We ran r2SCAN meta-GGA on FeIrNiW [No. 119] and found that its interband ε2 (0.5 eV) is 22, its interband ε2 (0.75 eV) is 49, its interband ε2 (1 eV) is 44, its interband ε2 (1.25 eV) is 36, its interband ε2 (1.5 eV) is 36 and its interband ε2 (2 eV) is 35. We ran r2SCAN meta-GGA on OTiZr3 [No. 221] and found that its interband ε2 (3 eV) is 13 and its interband ε2 (5 eV) is 6.3. We ran r2SCAN meta-GGA on AsBi2Sc4Se [No. 10] and found that its interband ε2 (0.5 eV) is 5.8, its interband ε2 (0.75 eV) is 9.4, its interband ε2 (1 eV) is 11, its interband ε2 (1.25 eV) is 13, its interband ε2 (1.5 eV) is 13 and its interband ε2 (2 eV) is 12. When S3Sb8 [No. 166] is calculated with r2SCAN+rVV10, the interband ε2 (0.5 eV) is 36, the interband ε2 (0.75 eV) is 23, the interband ε2 (1 eV) is 18, the interband ε2 (1.25 eV) is 16, the interband ε2 (1.5 eV) is 19 and the interband ε2 (2 eV) is 32. When As2Pd8Te [No. 12] is calculated with r2SCAN meta-GGA, the interband ε2 (0.5 eV) is 80, the interband ε2 (0.75 eV) is 57, the interband ε2 (1 eV) is 40, the interband ε2 (1.25 eV) is 30, the interband ε2 (1.5 eV) is 24 and the interband ε2 (2 eV) is 14. When Ba2IrBiN [P4/mmm] is calculated with r2SCAN+rVV10, the interband ε2 (3 eV) is 11 and the interband ε2 (5 eV) is 6.4. When Ca3Pd2Au [Cmmm] is calculated with r2SCAN meta-GGA, the interband ε2 (0.5 eV) is 23, the interband ε2 (0.75 eV) is 31, the interband ε2 (1 eV) is 38, the interband ε2 (1.25 eV) is 39, the interband ε2 (1.5 eV) is 22 and the interband ε2 (2 eV) is 7.0. We ran r2SCAN meta-GGA on AsBaGaRh2 [No. 107] and found that its interband ε2 (0.5 eV) is 18, its interband ε2 (0.75 eV) is 21, its interband ε2 (1 eV) is 21, its interband ε2 (1.25 eV) is 18, its interband ε2 (1.5 eV) is 25 and its interband ε2 (2 eV) is 15. When AuZnIn4 [P4/mmm] is calculated with r2SCAN meta-GGA, the interband ε2 (0.5 eV) is 95, the interband ε2 (0.75 eV) is 50, the interband ε2 (1 eV) is 32, the interband ε2 (1.25 eV) is 34, the interband ε2 (1.5 eV) is 52 and the interband ε2 (2 eV) is 26. When LaNi6Sn6 [No. 71] is calculated with r2SCAN meta-GGA, the interband ε2 (3 eV) is 15 and the interband ε2 (5 eV) is 12. We ran r2SCAN meta-GGA on Ge2MnNi9 [No. 123] and found that its interband ε2 (3 eV) is 13 and its interband ε2 (5 eV) is 7.7. When Ca5Pd6Si6 [No. 229] is calculated with r2SCAN meta-GGA, the interband ε2 (0.5 eV) is 19, the interband ε2 (0.75 eV) is 31, the interband ε2 (1 eV) is 13, the interband ε2 (1.25 eV) is 9.9, the interband ε2 (1.5 eV) is 12 and the interband ε2 (2 eV) is 9.1.